First-principles data

Crystal	Space group	Theory	Volume [Å³ per atom]
Cu4In2MgTi	P4/mmm, #123	OFR2	15.0